Simulation summary

DFT (PBEsol) predicts that Li5N4Re (space group #59) has a median energy of the optical transitions of 5.888 eV.

PBEsol+DMFT gives Ge substituting for Sn (site 3 of 3) in ScMn6Sn6 (space group P6/mmm) (1 in 18) a largest lasting moment of a d shell in the paramagnet of 2.313 μB and a largest instantaneous moment of a d shell of 2.846 μB.